We ran WC on the (0001) facet of trigonal TaAlSi (tantalum aluminum silicide) (P3212) (6.7 Å film) and found that its theoretical band gap is 0.0 eV.
We ran HSE06 hybrid DFT on a neutral vacant gallium site in tetragonal BaPt2Ga2 intermetallic (I4/mmm) (25-atom cell) and found that its density of states within about 0.4 eV of the Fermi level is 0.421 states/eV per atom.
When tetragonal Zr2TiGe2 (zirconium titanium germanide) (P4/mbm) is calculated with DFT (PBEsol), the density of states within about 0.2 eV of the Fermi level is 0.996 states/eV per atom, the shear modulus (Hill average) is 88.88 GPa, the Young's modulus (Hill average) is 219.8 GPa, the elastic constant C11 is 248.9 GPa, the elastic constant C12 is 79.47 GPa and the elastic constant C13 is 95.97 GPa.
We ran PET-MAD-S 1.6 (machine-learned potential) on NiAs-type magnesium telluride(11-20) (12.5 Å film) and found that its surface energy is 0.3 J/m2.
We ran r2SCAN meta-GGA on the (10-10) surface of W6Ag (R-3) (6.9 Å film) and found that its work function is 4.6 eV.
We ran DFT (PBEsol) on As substituting for Se (next to 1 Ge and 1 Si) in SnGe2SiSe8 (P-4) (1 in 16) and found that its net spin moment of the cell is 1 μB and its largest spin moment on one atom is 0.308 μB.
We ran HSE06 hybrid DFT on monoclinic BiGaO3 (bismuth gallium oxide) (P21/c) and found that its theoretical smallest direct gap is 4.337 eV.
We ran vdW-DF2 on Li substituting for Ni in ScMnNi4 (F-43m) (1 in 16) and found that its density of states within about 0.4 eV of the Fermi level is 0.876 states/eV per atom, its spin polarisation near the Fermi level is -32.00 %, its net spin moment of the cell is 19.86 μB and its largest spin moment on one atom is 3.608 μB.